Calculated properties

Calculations on the first transition state in the aqueous cleavage of the In-As bond of InCl2(H2O)-AsH2 (a cluster model of InAs) by H3PO4 (3 further explicit waters, etchant at 1 mol/L, a path on which the metal first binds the new group; at this point: In-O forms) with B3LYP-D4/C-PCM yield a In-As distance (bond to the leaving group) of 2.593 Å, a magnitude of the imaginary frequency of 66 cm-1, a In-O distance (forming bond) of 2.714 Å and an angle between the forming bond and the bond to the leaving group of 94 degrees. Calculations on the reaction MoH(EtCp)2* → MoH(EtCp)* + (EtCp)* on Mo(110) with r²SCAN+rVV10//rev-vdW-DF2 (remark: the same calculation in rev-vdW-DF2 missed its lab check) yield an activation barrier from the adsorbed reactant of 0.31 eV. Calculations on the reaction SiHCl3(g) → SiCl3* + H* (dissociative adsorption; SiCl3 goes to the Ge atom and H to the Si atom) at neighbouring atoms of two dimers in one row (bare Si and bare Ge) on 2×1 reconstruction of the clean Si(001) surface (in-plane supercell area 2.36 nm²) with transition-state theory on RPBE//r²SCAN+rVV10 (remark: r2SCAN+rVV10 missed its lab check on barriers; the path was followed in a higher electronic state) yield a log10 of the rate of crossing the barrier in s⁻¹ (from the gas at 1 Torr, per free site, 400 °C) of -4.3, a log10 of the rate of crossing the barrier in s⁻¹ (from the gas at 1 Torr, per free site, 600 °C) of -3.0, a log10 of the rate of crossing the barrier in s⁻¹ (from the gas at 1 Torr, per free site, 800 °C) of -2.1 and a log10 of the rate of crossing the barrier in s⁻¹ (from the gas at 1 Torr, per free site, 1000 °C) of -1.5. With PBEsol on HSE06 geometries, we obtain for a vacancy of Ge in rutile GeO2 (P42/mnm) (charge -3, spin 1/2, about C1 symmetry, nucleus: O with 2 Ge at 1.91 to 1.92 Å, with the most spin) an isotropic ¹⁷O hyperfine coupling a of -18.4 MHz, an axial ¹⁷O hyperfine coupling b (A∥ = a + 2b) of -80.1 MHz, a quadrupole coupling eQVzz/h of ¹⁷O of -5.41 MHz and a net spin on the atom (in its Voronoi cell) of 0.546 electrons.